- orthorhombic Co3Au3Sn2 (space group #38), -3% uniaxial deformation along [100]: PBEsol density of states within about 0.2 eV of the Fermi energy 1.108 states/eV per atom, spin polarisation near the Fermi level -61.87 %, max. atomic spin moment m_s 1.572 Bohr magnetons
- monoclinic TiMoSe2Te2 (space group #6), external pressure of 1.5 GPa: r2SCAN+rVV10 calculated band gap E_g 0.00 eV
- trigonal TiTa (space group #164): PET-OMat-S (machine-learned potential) average volume per atom 18.0 A^3/atom
- trigonal SnSeTe (space group #164): MACE-MPA-0 (machine-learned potential) (remark: doubtful: it includes the strain energy of another functional's geometry) enthalpy of formation -0.13 eV/atom